Simulation summary

Task: estimate the rSCAN result for Ag₆SiSb (space group Pmm2).
Answer: density of states within about 0.4 eV of the Fermi level 0.236 states/eV per atom